Calculated properties

- a layer of atomic N on the Al-terminated NiAl(100) surface, 10.6 N atoms/nm²: BEEF-vdW on rescaled rev-vdW-DF2 geometries (remark: the same calculation in rev-vdW-DF2 missed its lab check on pure metals; the clean slab may be magnetic) reaction energy per N atom for NH$_{3}$(g) → N* + 3/2 H$_{2}$(g), negative if exothermic -0.55 eV